Computed values

Calculations on gaseous SeCl(SH) (name: chloro(sulfanyl)selenium) with ωB97M-V//ωB97X-D3(BJ) yield a Se 4p share of the orbital emptied by vertical ionization of 73 %, a Cl 3p share of the orbital emptied by vertical ionization of 20 % and a root-mean-square radius of the orbital emptied by vertical ionization of 1.7 Å.

Calculations on the gas-phase dissociative ionization e⁻ + SiHEt2 → SiHEt⁺ + C2H5 + 2 e⁻ with PBE0-D3(BJ)//ωB97X-D3(BJ) (remark: not checked against measurements) yield a thermochemical threshold energy at 0 K of 10.52 eV.

With transition-state theory on rev-vdW-DF2//r2SCAN+rVV10, we obtain for the reaction Hf(NMe2)4 → Hf(NMe2)3* + NMe2* (Hf(NMe2)4 = tetrakis(dimethylamido)hafnium) at a full inhibitor layer of ethanol (bound by EtOH → C2H5O* + ½ H2; 5.4 per nm²), less one molecule per cell, on clean Co(0001) (1.47 nm² slab cell, gas phase at 10 Pa) (remark: not checked against measurements; an unconfirmed saddle; the product can fall back, so it assumes a further step that takes 1 s; the reference layer relaxed to a lower form; with estimated vibrations) a log10 of the net rate per site in s⁻¹, ignoring competing reactions (150 °C) of -36.4, a log10 of the net rate per site in s⁻¹, ignoring competing reactions (250 °C) of -33.0 and a log10 of the net rate per site in s⁻¹, ignoring competing reactions (350 °C) of -30.6.

With r2SCAN+rVV10, we obtain for tetrakis(dimethylamido)hafnium adsorbed on a full inhibitor layer of HCOOH (bound by HCOOH → CHO2* + ½ H2; 7.4 per nm²), less one molecule per cell, on clean W(110) (1.48 nm² surface unit cell) (remark: a better pose may have been missed) a shortest distance from the molecule's Hf to an inhibitor's H of 2.78 Å, a height of the precursor's Hf above the undisturbed layer's top heavy atom of 3.7 Å and a net Bader charge of the adsorbed molecule of 0.03 e.

Calculations on the etch step *Ta + *OH + HF(g) → *Ta-F + H2O(g) (HF turning OH into H2O) on amorphous Ta$_2$O$_5$ surface with a coverage of 4.7 OH/nm² (at a site with one Ta that starts bonded to O at 1.88, O at 1.93, O at 1.98, O at 2.01, O at 2.02 and O at 2.14 Å, 1.27 nm² cell) with RPBE//r2SCAN+rVV10 (remark: not checked against measurements; one patch of a glass that a learned potential made; the surface is metastable, as it has a lower form) yield an adsorption energy before reaction (negative if bound) of -0.61 eV, a reaction energy (from the separated reactants to the separated products) of 0.37 eV, a reaction energy (from the separated reactants to the separated products, at the best site found) of -0.61 eV and a reaction energy (from the separated reactants to the adsorbed products, before desorption) of -0.20 eV.

Calculations on the gas-phase dissociative ionization e⁻ + Ti(NMe2)4 → Ti(NMe2)3⁺ + NMe2 + 2 e⁻ with r2SCAN-D4//ωB97X-D3(BJ) (remark: not checked against measurements) yield a thermochemical threshold energy at 0 K of 8.73 eV.

With ωB97M-V/C-PCM//B3LYP-D4, we obtain for Si-Si scission by HCl(aq) (Si model cluster: Si(SiH$_3$)(OH)$_2$-SiH$_3$) (microsolvated by 3 additional H2O, c(preassociated etchant) = 1 mol/L, direct path without an adduct) (remark: this method missed its lab check; the change with temperature is unreliable) a log10 of the Eyring rate per bond in s⁻¹ (80 °C, 1 mol/L of preassociated etchant) of -5.2.

Calculations on Al on Ce's site in ceria (CeO2) in Fm-3m with HSE06 hybrid DFT (remark: r2SCAN misplaces the host's 4f levels; the host's gap may be too narrow; not checked against measurements) yield a transition level above valence band (+3/+2) of 0.91 eV, a transition level below conduction band (+3/+2) of 2.72 eV, a transition level above valence band (+2/+1) of 1.32 eV, a transition level below conduction band (+2/+1) of 2.30 eV, a transition level above valence band (+1/-1) of 1.76 eV and a transition level below conduction band (+1/-1) of 1.86 eV.

Calculations on PtLi in P-6m2 with RPBE + Boltzmann transport (remark: the same calculation in r2SCAN missed its lab check) yield a phonon-limited resistivity at 295 K (along a) of 3.57 μΩ cm, a phonon-limited resistivity at 295 K (along c) of 11.4 μΩ cm and a phonon-limited resistivity at 295 K (averaged over directions) of 4.63 μΩ cm.

Calculations on the etch step (*O)2(*SiCl)SiCl + HCl(g) → (*O)2SiCl2 + *SiHCl (HCl breaking the Si-Si dimer bond; O inserted in two of its back bonds) on dimer-reconstructed Si(100)-(2×1) surface with each dimer atom capped by one Cl (surface unit cell of 1.18 nm²) with transition-state theory on rev-vdW-DF2//r2SCAN+rVV10 (remark: r2SCAN+rVV10 missed its lab check on barriers) yield a log10 of the rate of crossing the barrier in s⁻¹ (from the gas at 1 Torr, per free site, 25 °C) of -23.3, a log10 of the rate of crossing the barrier in s⁻¹ (from the gas at 1 Torr, per free site, 250 °C) of -12.1, a log10 of the rate of crossing the barrier in s⁻¹ (from the gas at 1 Torr, per free site, 600 °C) of -6.0 and a log10 of the rate constant of crossing the barrier in s⁻¹ (from the adsorbed state, 25 °C) of -16.3.

With r2SCAN + Boltzmann transport with a constant mean free path, we obtain for NiTe in R-3m (r2SCAN structure) (remark: this method missed its lab check; without dispersion, so weakly bound layers or chains may lie too far apart) an apparent carrier density from the size of the mean Hall coefficient at 295 K of 3.42 ×10²² cm⁻³ and a Hall mobility at 295 K per nm of mean free path of 1.57 cm²/(V s).

Calculations on an In atom (neighbours O at 2.10, 2.13, 2.15 and 2.17 Å; nearest metal Zn at 3.01 Å; 2.05 Å from the defect) with the most spin in its sphere at an O vacancy (charge +1; the missing O was bonded to 1 In and 3 Zn; nearest metals Zn at 1.8 Å, In at 2.0 Å, Zn at 2.5 Å, Zn at 2.8 Å and Zn at 3.7 Å) in amorphous indium gallium zinc oxide with an atomic ratio of In:Ga:Zn = 5:1:6 with HSE06 on r2SCAN geometries (remark: a learned potential made the glass; it may ionize in a larger cell; this form is never the stable one in HSE06) yield a net s spin on the atom (in its PAW sphere) of 0.104 electrons, a net p spin on the atom (in its PAW sphere) of 0.070 electrons and a net d spin on the atom (in its PAW sphere) of 0.013 electrons.

Calculations on CHC(C)O(ads) → CCO(ads) + CH(ads) on O-covered Rh(211), initial O coverage 16.9 atoms nm⁻² (1.07 nm² surface supercell) with rev-vdW-DF2 (remark: this method missed its lab check on clean surfaces' barriers; the surface itself rearranges; an adsorbed state may be short-lived; the layer rearranges into a lower form than its reference; the layer has a lower arrangement that the search missed; the layer rearranges into a higher form than its reference, and a lower one may exist; may include a further rebuilding of the surface; the layer is metastable) yield a reverse activation barrier from the separately adsorbed products of 1.47 eV.

With RPBE//rev-vdW-DF2, we obtain for N$_2$H$_4$(ads) → NH$_2$NH(ads) + H(ads) on acetylacetonate-covered Ru(0001) (1.9 ligands/nm²) (1.59 nm² cell, acac: acetylacetonate) (remark: the barrier may be far too high, as the path may not begin at the reactant's lowest pose; the clean surface's cell may differ in width) an energy of the transition state less that on the clean surface, both relative to the gas of 0.37 eV.

Calculations on polar Pca2₁ ZrO$_2$ with cation-site fractions of 6.25% Sc and 6.25% Nb (fully relaxed, single Zr$_{28}$Sc$_2$Nb$_2$O$_{64}$ SQS) with r2SCAN meta-GGA (remark: not checked against measurements) yield a Hill bulk modulus of 197 GPa and a Hill shear modulus of 104 GPa.

Calculations on a Cl$_{\mathrm{Si}}$ center in Pt$_2$Si (diplatinum silicide) in I4/mmm with r2SCAN meta-GGA yield a relaxation volume (216-site supercell) of 10.8 Å³, a distance from the defect atom to the nearest Pt atom of 2.67 Å and a Bader charge of the Cl defect atom of -0.37 e.

With HISS, we obtain for a W$_{\mathrm{i}}$ center in 4H-silicon carbide (net magnetization 1 μB (q = +1), 0 μB (q = 0)) (remark: such barriers missed their lab check, and real ones can be far lower) a classical capture barrier from the configuration-coordinate curves (electron capture at charge +1) of 0.73 eV, a Marcus capture barrier (electron capture at charge +1) of 0.35 eV and a Marcus capture barrier (hole capture at charge 0) of 2.05 eV.

With HSE06 hybrid DFT, we obtain for self-trapped holes (a peroxide at charge +2) in amorphous In-Ga-Zn oxide (In:Ga:Zn = 2:1:3) (on atoms within a few Å of an O site at the top of the valence band, originally bonded to Zn at 1.88 Å, Zn at 1.91 Å, Zn at 1.93 Å, Zn at 1.99 Å, Fermi level at the conduction band minimum, against the perfect film) (remark: a learned potential made the glass; not checked against measurements, and a related check on crystals missed; one site in one model) a formation energy (charge +2) of 2.64 eV.

With PBE0-D3(BJ)/SMD//B3LYP-D4, we obtain for the reaction of HF with Ge(OH)$_2$F–OGe(OH)$_3$ (model compound for GeO$_2$) that cleaves the Ge–O linkage in aqueous solution (3 additional explicit water molecules, 1 M etchant, associative mechanism) (remark: this method missed its lab check; the change with temperature is unreliable) a log10 of the Eyring rate per bond in s⁻¹ (80 °C, 1 mol/L of etchant) of 7.4.

With r2SCAN+rVV10, we obtain for the ligand transfer Cl* + Hhfac → hfac* + HCl, which hands hfac to a top Hf atom (originally bonded to 4 O and 3 Cl) on chlorinated monoclinic HfO2(-111), with 9.2 Cl per nm² (1.31 nm² cell) (remark: this method missed its lab check on barriers; a lower path may exist; includes the strain of a crowded layer; the saddle may be that of another motion) an activation barrier (from the adsorbed state) of 1.37 eV, a transition-state energy (relative to the separated reactants) of 0.82 eV and an overall barrier (largest rise from any state to a later one, desorption included) of 1.37 eV.

Calculations on polar Pca2₁ ZrO$_2$ containing Ga on 6.25% of cation sites together with compensating O-site vacancies on 1.56% of O sites ((001) film, 0% biaxial strain, Zr$_{30}$Ga$_2$O$_{63}$ SQS cell, single domain, axis 1 = long axis, axis 3 ∥ P (fluorite reference)) with DFT-LDA (remark: not checked against measurements) yield a piezoelectric constant e33 of -1.32 C/m², a piezoelectric constant e31 of -0.27 C/m², a piezoelectric constant e32 of -1.68 C/m², a piezoelectric constant e15 of -0.05 C/m² and a piezoelectric constant e24 of 1.10 C/m².

Calculations on gaseous HfCp2F2 (name: bis(cyclopentadienyl)difluorohafnium) with ωB97M-V without VV10//ωB97X-D3(BJ) yield a dipole moment of 3.33 D.

Calculations on a C$_{\mathrm{O}}$ center in m-zirconia (charge +3, spin 1/2, on the O site with 3 Zr at a mean 2.09 Å, about C1 symmetry, nucleus: C with 2 O at 1.38 to 1.39 Å and 3 Zr at 2.33 to 2.64 Å, part of the defect and with the most spin) with HSE06 hybrid DFT yield an isotropic ¹³C hyperfine coupling a of 88.8 MHz, an axial ¹³C hyperfine coupling b (A∥ = a + 2b) of 56.0 MHz, a net spin on the atom (in its Voronoi cell) of 0.516 electrons, a net s spin on the atom (in its PAW sphere) of 0.022 electrons and a net p spin on the atom (in its PAW sphere) of 0.278 electrons.

Calculations on polar Pca2₁ Hf$_{0.5}$Zr$_{0.5}$O$_2$ containing Al on 6.25% of cation sites together with compensating O-site vacancies on 1.56% of O sites ((001)-oriented film at +2% epitaxial strain, biaxial, one Hf$_{15}$Zr$_{15}$Al$_2$O$_{63}$ special quasirandom structure, uniform switching through the Pbcm phase, oxygen ions passing through the cation planes) with HSE06 on r2SCAN+rVV10 geometries (remark: not checked against measurements) yield a switching barrier of 204.4 meV per formula unit.